Simulation summary

SnGeBi4Se8, sheet, +1% biaxial strain in its plane; r²SCAN (remark: doubtful); work function: 5.86 eV
ordered W0.5Mo0.5O3, 2D slab, -1.5% biaxial strain in its plane; RPBE (remark: doubtful); work function: 7.62 eV
WTiSe3Te, 2D slab, +1.5% biaxial strain in its plane; r²SCAN (remark: doubtful); work function: 5.68 eV
TaWTe4, 2D slab, +1% biaxial strain in its plane; MS2; work function: 5.08 eV
WReS4, 2D slab, +2% uniaxial strain along a shortest lattice vector, other dimensions held; r²SCAN; work function: 4.16 eV
InSbTe3, 2D slab, on the lattice of BiSbTe3; PBE; work function: 5.24 eV
PbTiSe3, 2D slab; PBE (remark: doubtful); work function: 5.67 eV
TaSn3Se8, 2D slab, +1% biaxial strain in its plane; r²SCAN; work function: 5.72 eV
PtMoSeTe3, 2D slab; rVV10 (remark: doubtful); work function: 4.39 eV
Cr3CoS4Br4, sheet, -1.2% uniaxial strain along a shortest lattice vector; PBEsol (remark: doubtful); work function: 5.63 eV
WVS4, 2D slab, -1.5% biaxial strain in its plane; r²SCAN; work function: 5.95 eV
MnPSe3, 2D slab; LDA; work function: 4.70 eV
TaWSe4, sheet, on the lattice of TaWS4; PBEsol; work function: 5.37 eV
TaSnS4, 2D slab; PBEsol; work function: 5.56 eV
TiS2, sheet; PBEsol; work function: 5.75 eV
CdO, 2D slab; RPBE; work function: 4.56 eV